Computed values

zinc at the coincidence-lattice interface of copper (111) with the titanium-terminated (111) face of TiN, interfacial solute density of one atom per 0.66 nm², 4:3 surface cells in coincidence at 30°, TiN side strained by -2.4% and -2.4%; PBEsol (remark: not checked against measurements; an idealized interface, with no sites tried inside the TiN); E_seg at the most favorable segregation site, relative to a substitutional site in bulk Cu (negative if bound): -0.07 eV
tin segregated at the Cu(111)∥Al-terminated wz-AlN(0001) coincidence interface, interfacial solute density of one atom per 0.72 nm², 13:9 surface cells in coincidence at 13.9°, AlN side strained by -2.2% and -2.2%; r²SCAN (remark: not checked against measurements; an idealized interface, with no sites tried inside the AlN); E_seg at the most favorable segregation site, relative to a substitutional site in bulk Cu (negative if bound): -0.39 eV
Co impurity at a Σ19 [1-10](331) symmetric tilt GB in fcc Cu, Cu-site substitution at the site of greatest compression, GB area per solute 1.11 nm²; r²SCAN (remark: this method missed its lab check); E_seg relative to a substitutional site in bulk Cu (negative if bound): 0.03 eV
Sn at the coincidence interface of Cu(111) with two sheets of graphene, one solute per 0.66 nm² of interface, 12:13 surface-cell match, rotation angle 16.1°, graphene under -1.5% and -1.5% in-plane strain; r2SCAN+rVV10 (remark: not checked against measurements; an idealized interface, with no sites tried inside the graphene); E_seg at the most favorable segregation site, relative to a substitutional site in bulk Cu (negative if bound): -1.19 eV
Co at the Cu(111)/α-quartz SiO2(0001) coincidence interface with O-terminated SiO2, substitutional on Cu (1.1 Å from the interface plane, one solute per 0.66 nm²), 4:1 commensurate cells, misorientation 0°, SiO2 strains 2.8% and 2.8%; r²SCAN (remark: not checked against measurements; an idealized interface, with no sites tried inside the SiO2); E_seg relative to a substitutional site in bulk Cu (negative if bound): -0.04 eV
Au at the Cu/β-Si3N4 coincidence phase boundary, (111) plane of Cu against (0001) plane of β-Si3N4, interfacial solute density of one atom per 0.50 nm², 9:1 surface cells in coincidence at 0°, Si3N4 side strained by -0.3% and -0.3%; PBEsol (remark: not checked against measurements; an idealized interface, with no sites tried inside the Si3N4); E_seg at the most favorable segregation site, relative to a substitutional site in bulk Cu (negative if bound): -0.20 eV
Ag at the Cu(111)/Ta2N(0001) coincidence interface (trigonal Ta2N, Ta-terminated), substitution at the most open Cu site, coverage one solute per 0.72 nm², 13 and 9 surface cells matched, relative rotation 13.9°, Ta2N strained -1.2% and -1.2%; r²SCAN (remark: not checked against measurements; an idealized interface, with no sites tried inside the Ta2N); E_seg relative to a substitutional site in bulk Cu (negative if bound): 0.16 eV
Al at the Cu(111)/TaN(0001) coincidence interface with N-terminated WC-type TaN, substituting at the Cu site of greatest compression, areal density one solute per 0.66 nm², 4:3 cell matching, rotation angle 30°, TaN in-plane strains of -0.6% and -0.6%; r²SCAN (remark: not checked against measurements; an idealized interface, with no sites tried inside the TaN); E_seg relative to a substitutional site in bulk Cu (negative if bound): -0.31 eV
silver segregated at the Cu(111)∥Ti(0001) coincidence interface, solute coverage 1 atom per 0.66 nm², 4:3 coincidence cell, 30° rotation, Ti strained -0.6% and -0.6%; RPBE (remark: not checked against measurements; an idealized interface, with no sites tried inside the Ti); E_seg at the most favorable segregation site, relative to a substitutional site in bulk Cu (negative if bound): -0.10 eV
interfacial Cl in the Cu(111)/Al2O3(0001) coincidence interface (alpha polymorph of Al2O3, Al-terminated), interfacial solute density of one atom per 0.72 nm², 13:4 surface cells in coincidence at 13.9°, Al2O3 side strained by -4.2% and -4.2%; r²SCAN (remark: not checked against measurements; an idealized interface, with no sites tried inside the Al2O3; the cell's two interfaces act on each other across the thin layer); E_seg at the most favorable segregation site, relative to a substitutional site in bulk Cu (negative if bound): -1.96 eV
Cl at the coincidence interface of Cu(111) with Ru(0001), substituting on the most open Cu site, one solute atom per 0.72 nm², matched at 13:12 surface cells, rotated by 16.1°, Ru strained by -2.7% and -2.7%; r²SCAN (remark: not checked against measurements; an idealized interface, with no sites tried inside the Ru); E_seg relative to a substitutional site in bulk Cu (negative if bound): -0.47 eV
Cu(111)/bcc Ta(110) CSL heterointerface containing Au, substituting on the most compressed Cu site, one solute atom per 0.78 nm², matched at 14:10 surface cells, rotated by 10.2°, Ta strained by 3.1% and -2.7%; r²SCAN (remark: not checked against measurements; an idealized interface, with no sites tried inside the Ta); E_seg relative to a substitutional site in bulk Cu (negative if bound): 0.10 eV
S at the coincidence interface of Cu(111) with Si-terminated 3C-SiC(111), substituting on the most open Cu site, one solute atom per 0.72 nm², matched at 13:9 surface cells, rotated by 13.9°, SiC strained by -1.4% and -1.4%; r²SCAN (remark: not checked against measurements; an idealized interface, with no sites tried inside the SiC; the solute relaxes over 1 Å off that site); E_seg relative to a substitutional site in bulk Cu (negative if bound): -0.73 eV